substitutional Ni on Si sites at the (101) twin boundary of MnP-type NiSi, substituting on the most compressed Si site, one antisite atom per 1.01 nm² by DFT (r2SCAN) (remark: not checked against measurements) -> segregation energy relative to a substitutional site in bulk NiSi (negative = favorable segregation) 0.59 eV
Si substituting for Ni at the coincidence interface of Pnma NiSi(010) with two sheets of graphene, substituting for Ni 1.2 Å from the interface plane, one antisite atom per 1.13 nm², matched at 4:21 surface cells, rotated by 12.6°, graphene strained by 2.4% and 1% by r2SCAN+rVV10 (remark: not checked against measurements; an idealized interface, with no sites tried inside the graphene) -> segregation energy relative to a substitutional site in bulk NiSi (negative = favorable segregation) -1.78 eV